First-principles data

Calculations on the reaction Ru(cod)(CO)3* → Ru(cod)(CO)2* + CO* on Ru(0001) precovered with 7.5 O per nm² (1.59 nm² cell, cod: 1,5-cyclooctadiene) with harmonic transition-state theory on rev-vdW-DF2 (remark: this method missed its lab check on clean surfaces' barriers; the barrier may be far too high, as the path may not begin at the reactant's lowest pose; may be too fast, as any rise to the separated fragments isn't counted) yield a log10 of the reaction probability per collision from the gas (300 °C, if the layer doesn't block it) of 0.0.
With harmonic transition-state theory on r²SCAN+rVV10//rev-vdW-DF2, we obtain for MoCl5* → MoCl4* + Cl* on Mo(321) already carrying 10.8 × 10¹⁴ H adatoms/cm² (1.11 nm² surface supercell) (remark: the same calculation in rev-vdW-DF2 missed its lab check on clean surfaces' barriers; the saddle has no imaginary mode on a rigid slab; the layer rearranges into a higher form than its reference, and a lower one may exist; any barrier to entering the layer is left out; may be too fast, as any rise to the separated fragments isn't counted; further bonds break past the saddle) a log10 of the reaction probability per collision from the gas (300 °C, if the layer doesn't block it) of 0.0.